Q: What does r2SCAN+D3(BJ) give for a neutral Ti antisite on the Ru site in tetragonal Ti-Ru-Rh-Zn compound TiRuRhZn [P4mm] (32-atom cell)?
A: The density of states within about 0.4 eV of the Fermi level is 0.415 states/eV per atom.

Task: estimate the GGA-PBEsol result for tetragonal Ca-Ir-Zn-Ga compound Ca<sub>2</sub>Ir<sub>3</sub>ZnGa<sub>4</sub> [P-4m2].
Answer: density of states within about 0.4 eV of the Fermi level 0.458 states/eV per atom

Task: estimate the optPBE-vdW result for a neutral vacant Ag site in tetragonal Sc-Ru-Ag compound Sc<sub>4</sub>RuAg [P4/mmm] (24-atom cell).
Answer: density of states within about 0.4 eV of the Fermi level 1.262 states/eV per atom

Q: What does BEEF-vdW give for a neutral Ga-on-As antisite in Ga4N2PAs [Pm] (32-atom cell)?
A: The density of states within about 0.4 eV of the Fermi level is 0.105 states/eV per atom.

Q: What does GGA-PBEsol give for neutral interstitial N in tetragonal Hf<sub>4</sub>TiCN<sub>4</sub> [I4/m] (30-atom cell)?
A: The density of states within about 0.4 eV of the Fermi level is 0.316 states/eV per atom.

Q: What does r²SCAN give for neutral H in an interstitial position in tetragonal cobalt nickel chromium sulfide (CoNiCr<sub>4</sub>S<sub>8</sub>) [I-4m2] (28-atom cell) (remark: doubtful)?
A: The density of states within about 0.4 eV of the Fermi level is 0.366 states/eV per atom, the spin polarisation near the Fermi level is 44.81 %, the net spin moment of the cell is 23.36 μB and the largest spin moment on one atom is 2.943 μB.

Task: estimate the r2SCAN+SOC result for CaNi4AsP2 [P4/mmm].
Answer: density of states within about 0.4 eV of the Fermi level 0.618 states/eV per atom

Q: What does r²SCAN give for rhombohedral barium strontium ruthenium oxide (Ba<sub>2</sub>SrRuO<sub>6</sub>) [R-3] (remark: not the ground state)?
A: The density of states within about 0.4 eV of the Fermi level is 0.350 states/eV per atom, the spin polarisation near the Fermi level is 98.51 % and the largest spin moment on one atom is 1.222 μB.

Q: What does HSE give for tetragonal La-Y-Al compound LaYAl<sub>2</sub> [I4/mmm]?
A: The density of states within about 0.4 eV of the Fermi level is 0.286 states/eV per atom.

Task: estimate the TM result for a neutral Al antisite on the Ag site in rhombohedral Mg-Ag-Al compound Mg<sub>3</sub>Ag<sub>2</sub>Al<sub>7</sub> [R-3m] (48-atom cell).
Answer: density of states within about 0.4 eV of the Fermi level 0.353 states/eV per atom

Q: What does MS0 give for monoclinic Nb<sub>2</sub>TiVS<sub>6</sub>O<sub>2</sub> [C2/m]?
A: The density of states within about 0.4 eV of the Fermi level is 0.179 states/eV per atom, the spin polarisation near the Fermi level is 27.09 % and the largest spin moment on one atom is 1.902 μB.

Task: estimate the GGA-PBEsol result for tetragonal Cu-In-Sn compound CuInSn [P4/nmm].
Answer: density of states within about 0.4 eV of the Fermi level 0.376 states/eV per atom

Q: What does TM give for tetragonal cesium iron phosphide (CsFe<sub>2</sub>P<sub>2</sub>) [I4/mmm]?
A: The density of states within about 0.4 eV of the Fermi level is 0.882 states/eV per atom.

Task: estimate the HISS result for BaAlGe [P63/mmc].
Answer: density of states within about 0.4 eV of the Fermi level 0.396 states/eV per atom

Q: What does HSE give for Y substituting for Tb in TbAl2 [Fd-3m] (12.5% Y) (remark: doubtful: the cell isn't fully relaxed)?
A: The density of states within about 0.4 eV of the Fermi level is 0.882 states/eV per atom, the spin polarisation near the Fermi level is -60.98 %, the net spin moment of the cell is 44.83 μB and the largest spin moment on one atom is 6.237 μB.

Task: estimate the r²SCAN result for a substitutional Li impurity at the In site (11-fold site) in trigonal Pt-In compound Pt<sub>2</sub>In<sub>3</sub> [P-3m1] (1 in 18).
Answer: density of states within about 0.4 eV of the Fermi level 0.242 states/eV per atom

Q: What does DFT-LDA give for orthorhombic V-Ni compound V<sub>3</sub>Ni<sub>5</sub> [Pbam]?
A: The density of states within about 0.4 eV of the Fermi level is 1.065 states/eV per atom.

Q: What does r²SCAN give for a substitutional W impurity at the Ta site (site 2 of 2) in monoclinic ordered Ta<sub>0.25</sub>Nb<sub>0.75</sub>P [Cm] (1 in 4)?
A: The density of states within about 0.4 eV of the Fermi level is 0.259 states/eV per atom.

Task: estimate the WC result for D024 ZrPd<sub>3</sub>.
Answer: density of states within about 0.4 eV of the Fermi level 0.199 states/eV per atom

Q: What does r2SCAN+SOC give for A15 V<sub>3</sub>Au [Pm-3n]?
A: The density of states within about 0.4 eV of the Fermi level is 1.329 states/eV per atom.

Q: What does vdW-DF3-opt1 give for monoclinic PtTaNbS<sub>4</sub>Se<sub>2</sub> [Cm]?
A: The density of states within about 0.4 eV of the Fermi level is 0.167 states/eV per atom.

Q: What does DFT-LDA give for a substitutional Cd impurity at the Pd site (next to 2 Al, 7 Pd and 4 Sc) in orthorhombic Sc-Pd-Al compound Sc<sub>2</sub>Pd<sub>5</sub>Al [Pbam] (1 in 20)?
A: The density of states within about 0.4 eV of the Fermi level is 0.556 states/eV per atom.

Task: estimate the HSE result for tetragonal scandium platinum silicide (ScPt<sub>2</sub>Si<sub>2</sub>) [P4/nmm].
Answer: density of states within about 0.4 eV of the Fermi level 0.367 states/eV per atom

Q: What does r²SCAN give for Zr2AuZn [P4/mmm]?
A: The density of states within about 0.4 eV of the Fermi level is 0.905 states/eV per atom.

Task: estimate the GGA-PBEsol result for a neutral vacant Co site in monoclinic cobalt zinc oxide (CoZnO<sub>2</sub>) [Pc] (32-atom cell).
Answer: density of states within about 0.4 eV of the Fermi level 0.482 states/eV per atom, spin polarisation near the Fermi level -10.17 %, net spin moment of the cell 3.314 μB and largest spin moment on one atom 2.294 μB

Q: What does GGA-PBEsol give for rhombohedral Rh-Ni-Al compound Rh<sub>2</sub>NiAl<sub>4</sub> [R-3m]?
A: The density of states within about 0.4 eV of the Fermi level is 0.325 states/eV per atom.

Q: What does N12 give for B20 MnSi?
A: The density of states within about 0.4 eV of the Fermi level is 0.787 states/eV per atom, the spin polarisation near the Fermi level is -23.19 % and the largest spin moment on one atom is 0.926 μB.
In experiments on it, the ordered moment is 0.4 μB (cubic B20, for Mn, helimagnetic ordered state).

Task: estimate the HSE result for tetragonal hafnium nickel silicide (HfNi<sub>2</sub>Si<sub>2</sub>) [I4/mmm].
Answer: density of states within about 0.4 eV of the Fermi level 0.356 states/eV per atom

Q: What does r2SCAN+SOC give for a substitutional Sb impurity at the Ge site in A15 V<sub>3</sub>Ge (1 in 8)?
A: The density of states within about 0.4 eV of the Fermi level is 1.137 states/eV per atom.

Q: What does r2SCAN+rVV10 give for a neutral vacant Ni site in tetragonal strontium vanadium nickel arsenide (SrVNiAs<sub>2</sub>) [I-4m2] (25-atom cell)?
A: The density of states within about 0.4 eV of the Fermi level is 0.467 states/eV per atom, the spin polarisation near the Fermi level is 48.48 %, the net spin moment of the cell is 5.151 μB and the largest spin moment on one atom is 1.534 μB.

Task: estimate the HSE result for a neutral vacant Cu site (12-fold site) in hexagonal Cu-Zn compound Cu<sub>7</sub>Zn<sub>2</sub> [P-62m] (27-atom cell).
Answer: density of states within about 0.4 eV of the Fermi level 0.227 states/eV per atom

Task: estimate the r2SCAN+SOC result for Si substituting for Ga (next to 8 Ga and 4 Hf) in Mg2HfGa5 [C2/m] (1 in 20) (remark: doubtful).
Answer: density of states within about 0.4 eV of the Fermi level 0.331 states/eV per atom